We ran r2SCAN+rVV10 on B$_2$H$_6$ adsorbed on the α-cristobalite SiO$_2$ (101) surface (4.9 single silanols nm⁻²) (molecularly adsorbed at 0.61 per nm²) and found that its shortest intermolecular-type (nonbonded) H···H distance, adsorbed species to surface is 2.12 angstrom and its largest change in B-H bond length on adsorption is 0.012 angstrom.

When BuSH adsorbed on TiN(111), with a full layer of NH in the places of the next N (molecularly adsorbed at 1.08 per nm²) is calculated with r2SCAN+rVV10 (remark: an idealized termination), the shortest intermolecular-type (nonbonded) H···H distance, adsorbed species to surface is 1.96 angstrom.

When SiH(NMe2)3 adsorbed on β-Si3N4(0001) with 6.0 F and 6.0 NH per nm² (molecularly adsorbed at 0.67 per nm²) is calculated with r2SCAN+rVV10, the shortest intermolecular-type (nonbonded) H···H distance, adsorbed species to surface is 2.31 angstrom, the largest change in Si-H bond length on adsorption is 0.024 angstrom and the largest change in Si-N bond length on adsorption is -0.010 angstrom.

When acetylacetone (enol) adsorbed on Si(111), with one CH3 on each top Si atom (molecularly adsorbed at 0.87 per nm²) is calculated with r2SCAN+rVV10, the shortest intermolecular-type (nonbonded) H···H distance, adsorbed species to surface is 2.42 angstrom.

When SiH2(NEt2)2 adsorbed on 4H-SiC(0001), with one OH on each top Si atom (molecularly adsorbed at 0.56 per nm²) is calculated with r2SCAN+rVV10 (remark: an idealized termination), the shortest intermolecular-type (nonbonded) H···H distance, adsorbed species to surface is 2.08 angstrom.

When hydroxylated rutile SnO$_2$(110) with 4.7 terminal OH and 4.7 bridging OH per nm², with B$_2$H$_6$ adsorbed (molecularly adsorbed at 0.78 per nm²) is calculated with r2SCAN+rVV10, the shortest intermolecular-type (nonbonded) H···H distance, adsorbed species to surface is 2.08 angstrom and the largest change in B-H bond length on adsorption is 0.004 angstrom.

We ran r2SCAN+rVV10 on Si3H8 adsorbed on hydroxylated α-Al2O3(0001), with 15.3 bridging OH per nm² (coverage 0.73 per nm², intact) and found that its shortest intermolecular-type (nonbonded) H···H distance, adsorbed species to surface is 1.88 angstrom and its largest adsorption-induced change in Si-Si bond length is 0.010 angstrom.